Simulation summary

## Ga1 Hg1 Na1 O4 Zn1 (space group I-4)
r2SCAN0 results
cell volume per atom: 13 Å3/atom

## In1 Sc7 (space group Fm-3m)
r²SCAN results
a: 9.185 Å

## (11-20)-oriented Mg1 O3 Zn2 surface (space group P-3m1), slab thickness = 9.0 Å
HISS results
CBM depth below vacuum: 3.2 eV

## Al1 Au4 Ga3 Sr2 (space group P-4m2), neutral Ga monovacancy (VGa) (5-fold site), 30 atoms per supercell, pure elements as reference
rev-vdW-DF2 results
remark: doubtful: it includes the strain energy of another functional's geometry
defect formation energy: 1.2 eV

## TiIrCuAl (space group F-43m), (110) surface, 10.7 Å film
LDA results
work function Φ: 4.6 eV

## (11-20)-oriented Cd2 S3 Se2 Zn3 surface (space group R3m), slab thickness = 4.0 Å
HSE06 results
calculated smallest valence-to-conduction band gap at the same k-point: 3.300 eV

## Pt2 S2 Se4 Ta1 (space group P3m1), neutral Se monovacancy (VSe) (site 1 of 4), 36 atoms per supercell, pure elements as reference
LDA results
remark: doubtful: it includes the strain energy of another functional's geometry
defect formation energy: 1.8 eV

## Ba2 F1 O3 Y1 (space group P4/nmm), substitutional Rb impurity at the Ba site (RbBa) (5-fold site), 1-in-8 replacement
r2SCAN+rVV10 results
substitution energy: 4.4 eV

## RhAlCl6, Ni substituting for Rh in a sheet, 1 in 4
r²SCAN results
work function Φ: 7.2 eV

## (1 0 0)-oriented Bi1 In2 Ti5 surface (space group I4/mmm), slab thickness = 6.3 Å
PBEsol results
work function Φ: 4.1 eV

## PdTl2 (space group I4/mcm), Pt substituting for Pd, 1 in 8
LDA results
remark: doubtful: it includes the strain energy of another functional's geometry
substitution energy: 0.3 eV

## La4 Sn3 (space group I-43d)
HSE06 results
compression modulus: 49 GPa

## Au8 Ti1 (space group I4/mmm)
HSE06 results
average DOS within approximately ±0.4 eV of the Fermi level: 0.493 states/eV per atom

## Al1 Fe2 Pt3 (space group Cmmm)
PBEsol results
calculated bandgap energy: 0.0 eV

## stannite Cu<sub>2</sub>ZnSnSe<sub>4</sub>, substitutional Na impurity at the Sn site (NaSn), 1-in-4 replacement
r²SCAN results
a: 5.675 Å
c-axis length: 11.51 Å
average distance from the dopant site to its 4 nearest neighbors: 2.707 Å
change in average atomic volume: 0.199 %

## Ga8 Ru1 Zr2 (space group P4/mmm), neutral Ru monovacancy (VRu), 44-atom simulation cell
HSE06 results
average DOS within approximately ±0.4 eV of the Fermi level: 0.329 states/eV per atom